crystal & case & theory & remark & X-ray absorption cross-section σ at O K-edge peak 1 of 3 [Mb] & σ_abs at O K-edge peak 2 of 3 [Mb] & photoabsorption cross-section σ at the 3rd of 3 O K-edge peaks [Mb] \\
\hline
amorphous Ga-Zn-O with Ga:Zn = 1:1 & O atom (neighbours Ga at 1.86 Å (which has 4 O), Ga at 1.93 Å (4 O), Ga at 1.97 Å (4 O); 1.86 Å from the defect) at an O vacancy (charge +2; the missing O was bonded to 2 Ga and 1 Zn; nearest metals Ga at 2.0 Å, Ga at 2.4 Å, Zn at 2.7 Å, Ga at 3.5 Å and Ga at 3.7 Å), broadened by 1 eV, energy scale aligned to the experimental peak of ZnO & r²SCAN with a full core hole & not checked against measurements; a learned potential made the glass & 1.19 & 1.11 & 0.45 \\